First-principles data

Q: What does PBE0-D3(BJ)/SMD//B3LYP-D4 with no outer waters and a literature proton hydration energy give for the solution-phase equilibrium [Cr(C3H2O4)(H2O)4]⁺ ⇄ [Cr(C3H2O4)(OH)(H2O)3] + H⁺ (solvent: water) (ligand, in any protonation state: malonate) (remark: the same calculation in ωB97M-V/SMD missed its lab check; the method's mean absolute error on like measurements is 4.1 log units)?
A: The ionisation constant pKa at 25 °C is 3.2.

Task: estimate the ωB97M-V/SMD//B3LYP-D4 with 12 explicit outer waters plus a DLPNO-CCSD(T) correction found without them result for the aqueous equilibrium [Cd(CH2N5)(H2O)5]⁺ ⇌ [Cd(CH2N5)(OH)(H2O)4] + H⁺ (ligand, in any protonation state: 5-aminotetrazolate) (remark: the same calculation in ωB97M-V/SMD missed its lab check; the method's mean absolute error on like measurements is 1.9 log units).
Answer: ionisation constant pKa at 25 °C 9.3

Task: estimate the PBE0-D3(BJ)/SMD//B3LYP-D4 with no outer waters and a literature proton hydration energy result for [Cr(C2H5O7P2)(H2O)4] = [Cr(C2H5O7P2)(OH)(H2O)3]⁻ + H⁺ in aqueous solution (ligand, in any protonation state: 1-hydroxyethane-1,1-diphosphonate) (remark: the same calculation in ωB97M-V/SMD missed its lab check; the method's mean absolute error on like measurements is 4.1 log units).
Answer: ionisation constant pKa at 25 °C 4.9

Q: What does ωB97M-V/C-PCM//B3LYP-D4 with no outer waters and a literature proton hydration energy give for the acid dissociation [Ca(C2H3O2)(H2O)6]⁺(aq) ⇌ [Ca(C2H3O2)(OH)(H2O)4](aq) + H2O + H⁺(aq) (ligand, in any protonation state: acetate) (remark: the same calculation in ωB97M-V/SMD missed its lab check)?
A: The ionisation constant pKa at 25 °C is 14.3.

Q: What does r²SCAN-D4/SMD//B3LYP-D4 with 12 explicit outer waters give for the solution-phase equilibrium [Fe(NO3)(H2O)5]⁺ ⇄ [Fe(NO3)(OH)(H2O)4] + H⁺ (solvent: water) (ligand, in any protonation state: nitrate) (remark: the same calculation in ωB97M-V/SMD missed its lab check; the method's mean absolute error on like measurements is 2.6 log units)?
A: The ionisation constant pKa at 25 °C is 2.6.

Task: estimate the r²SCAN-D4/SMD//B3LYP-D4 with 12 explicit outer waters result for the solution-phase equilibrium [Sn(C2H4NO2)(H2O)2]⁺ ⇄ [Sn(C2H4NO2)(OH)(H2O)] + H⁺ (solvent: water) (ligand, in any protonation state: glycinate) (remark: the same calculation in ωB97M-V/SMD missed its lab check; the method's mean absolute error on like measurements is 2.6 log units).
Answer: ionisation constant pKa at 25 °C 1.2

Q: What does ωB97M-V/SMD//B3LYP-D4 with 12 explicit outer waters give for the aqueous equilibrium [Pt(C2H8N2)(H2O)2]²⁺ ⇌ [Pt(C2H8N2)(OH)(H2O)]⁺ + H⁺ (ligand, in any protonation state: ethylenediamine) (remark: this method missed its lab check; the method's mean absolute error on like measurements is 1.6 log units)?
A: The ionisation constant pKa at 25 °C is 5.4 and the standard reaction free energy ΔG° at 25 °C is 31.0 kJ mol⁻¹.

Task: estimate the r²SCAN-D4/SMD//B3LYP-D4 with 12 explicit outer waters result for the aqueous equilibrium [Cu(C2H3N3)2(H2O)3]²⁺ ⇌ [Cu(C2H2N3)(C2H3N3)(H2O)3]⁺ + H⁺ (ligand, in any protonation state: 1,2,4-triazole) (remark: the same calculation in ωB97M-V/SMD missed its lab check; the method's mean absolute error on like measurements is 2.6 log units).
Answer: ionisation constant pKa at 25 °C 1.8

Task: estimate the PBE0-D3(BJ)/SMD//B3LYP-D4 with 12 explicit outer waters result for the formation of [Sn(C2H8N2)(OH)]⁺(aq) from [Sn(C2H9N2)(OH)(H2O)2]²⁺(aq) with release of H⁺ and 2 H2O into solution (ligand, in any protonation state: ethylenediamine) (remark: the same calculation in ωB97M-V/SMD missed its lab check; the method's mean absolute error on like measurements is 2.2 log units).
Answer: ionisation constant pKa at 25 °C 3.1

Q: What does PBE0-D3(BJ)/SMD//B3LYP-D4 with 12 explicit outer waters give for [Sr(C2O4)(H2O)6] = [Sr(C2O4)(OH)(H2O)5]⁻ + H⁺ in aqueous solution (ligand, in any protonation state: oxalate) (remark: the same calculation in ωB97M-V/SMD missed its lab check; the method's mean absolute error on like measurements is 2.2 log units)?
A: The ionisation constant pKa at 25 °C is 11.5.

Task: estimate the PBE0-D3(BJ)/SMD//B3LYP-D4 with 12 explicit outer waters result for [Sc(C3H2O4)(H2O)4]⁺ + H2O ⇌ [Sc(C3H2O4)(OH)(H2O)4] + H⁺ (aq) (ligand, in any protonation state: malonate) (remark: the same calculation in ωB97M-V/SMD missed its lab check; the method's mean absolute error on like measurements is 2.2 log units).
Answer: ionisation constant pKa at 25 °C 9.2

Task: estimate the r²SCAN-D4/SMD//B3LYP-D4 with no outer waters and a literature proton hydration energy result for the reaction [Ag(NO3)(H2O)3] ⇌ [Ag(NO3)(OH)]⁻ + 2 H2O + H⁺ in aqueous solution (ligand, in any protonation state: nitrate) (remark: the same calculation in ωB97M-V/SMD missed its lab check; the method's mean absolute error on like measurements is 4.0 log units).
Answer: ionisation constant pKa at 25 °C 8.7

Task: estimate the LC-ωPBE-D3(BJ)/SMD//B3LYP-D4 with no outer waters and a literature proton hydration energy result for H⁺ release from [Au(C6H5N3)(H2O)3]³⁺ to form [Au(C6H5N3)(OH)(H2O)2]²⁺ in aqueous solution (ligand, in any protonation state: benzotriazole) (remark: the same calculation in ωB97M-V/SMD missed its lab check; the method's mean absolute error on like measurements is 4.1 log units).
Answer: ionisation constant pKa at 25 °C -16.2

Q: What does ωB97M-V/SMD//B3LYP-D4 with no outer waters and a literature proton hydration energy give for the formation of [Co(C3H4N2)2(OH)(H2O)2]⁺(aq) from [Co(C3H4N2)2(H2O)4]²⁺(aq) with release of H⁺ and H2O into solution (ligand, in any protonation state: imidazole) (remark: this method missed its lab check; the method's mean absolute error on like measurements is 4.1 log units)?
A: The ionisation constant pKa at 25 °C is 9.6 and the standard reaction free energy ΔG° at 25 °C is 54.8 kJ mol⁻¹.

Q: What does r²SCAN-D4/SMD//B3LYP-D4 with 12 explicit outer waters give for the formation of [Ru(C3H2O4)2(OH)(H2O)]²⁻(aq) and H⁺(aq) from [Ru(C3H2O4)2(H2O)2]⁻(aq) (ligand, in any protonation state: malonate) (remark: the same calculation in ωB97M-V/SMD missed its lab check; the method's mean absolute error on like measurements is 2.6 log units)?
A: The ionisation constant pKa at 25 °C is 6.2.

Q: What does ωB97M-V/SMD//B3LYP-D4 with no outer waters and a literature proton hydration energy give for [Ca(C3H3O4)(H2O)6]⁺ + H2O ⇌ [Ca(C3H2O4)(H2O)7] + H⁺ (aq) (ligand, in any protonation state: malonate) (remark: this method missed its lab check; the method's mean absolute error on like measurements is 4.1 log units)?
A: The ionisation constant pKa at 25 °C is 6.1 and the standard reaction free energy ΔG° at 25 °C is 34.8 kJ mol⁻¹.

Q: What does DLPNO-CCSD(T)/CBS//B3LYP-D4 plus ωB97M-V/SMD solvation with no outer waters and a literature proton hydration energy give for the solution-phase equilibrium [Ru(C5H7O2)(H2O)4]⁺ ⇄ [Ru(C5H7O2)(OH)(H2O)3] + H⁺ (solvent: water) (ligand, in any protonation state: acetylacetonate) (remark: the same calculation in ωB97M-V/SMD missed its lab check; the method's mean absolute error on like measurements is 4.4 log units; a structure keeps a stray imaginary mode)?
A: The ionisation constant pKa at 25 °C is 12.9.

Task: estimate the PBE0-D3(BJ)/SMD//B3LYP-D4 with no outer waters and a literature proton hydration energy result for the formation of [Y(SO4)(H2O)7]⁺(aq) from [Y(HSO4)(H2O)8]²⁺(aq) with release of H⁺ and H2O into solution (ligand, in any protonation state: sulfate) (remark: the same calculation in ωB97M-V/SMD missed its lab check; the method's mean absolute error on like measurements is 4.1 log units).
Answer: ionisation constant pKa at 25 °C -5.9

Task: estimate the r²SCAN-D4/SMD//B3LYP-D4 with no outer waters and a literature proton hydration energy result for the acid dissociation [Y(H3SiO4)(H2O)7]²⁺ ⇌ [Y(H3SiO4)(OH)(H2O)6]⁺ + H⁺ in water (ligand, in any protonation state: silicate) (remark: the same calculation in ωB97M-V/SMD missed its lab check; the method's mean absolute error on like measurements is 4.0 log units).
Answer: ionisation constant pKa at 25 °C 7.5

Q: What does ωB97M-V/SMD//B3LYP-D4 with 12 explicit outer waters give for the solution-phase equilibrium [Mg(C2H3O2)(H2O)5]⁺ ⇄ [Mg(C2H3O2)(OH)(H2O)4] + H⁺ (solvent: water) (ligand, in any protonation state: acetate) (remark: this method missed its lab check; the method's mean absolute error on like measurements is 1.6 log units)?
A: The ionisation constant pKa at 25 °C is 10.5 and the standard reaction free energy ΔG° at 25 °C is 59.9 kJ mol⁻¹.

Q: What does ωB97M-V/SMD//B3LYP-D4 with no outer waters and a literature proton hydration energy give for the dissociation of C4H6O5 into H⁺ and C4H5O5⁻ in aqueous solution (ligand, in any protonation state: L-malate) (remark: this method missed its lab check; the method's mean absolute error on like measurements is 3.0 log units)?
A: The ionisation constant pKa at 25 °C is 3.3 and the standard reaction free energy ΔG° at 25 °C is 18.8 kJ mol⁻¹.

Q: What does PBE0-D3(BJ)/SMD//B3LYP-D4 with no outer waters and a literature proton hydration energy give for [NbO(C2H3O2)(OH)2(H2O)2] = [NbO(C2H3O2)(OH)3(H2O)]⁻ + H⁺ in aqueous solution (ligand, in any protonation state: acetate) (remark: the same calculation in ωB97M-V/SMD missed its lab check; the method's mean absolute error on like measurements is 4.1 log units)?
A: The ionisation constant pKa at 25 °C is 5.6.

Task: estimate the r²SCAN-D4/SMD//B3LYP-D4 with 12 explicit outer waters result for [Mn(C6H4O2)(H2O)4] = [Mn(C6H4O2)(OH)(H2O)3]⁻ + H⁺ in aqueous solution (ligand, in any protonation state: catecholate) (remark: the same calculation in ωB97M-V/SMD missed its lab check; the method's mean absolute error on like measurements is 2.6 log units).
Answer: ionisation constant pKa at 25 °C 7.7

Q: What does r²SCAN-D4/SMD//B3LYP-D4 with no outer waters and a literature proton hydration energy give for the formation of [Hf(C2O4)(OH)(H2O)4]⁺(aq) from [Hf(C2O4)(H2O)6]²⁺(aq) with release of H⁺ and H2O into solution (ligand, in any protonation state: oxalate) (remark: the same calculation in ωB97M-V/SMD missed its lab check; the method's mean absolute error on like measurements is 4.0 log units)?
A: The ionisation constant pKa at 25 °C is -3.9.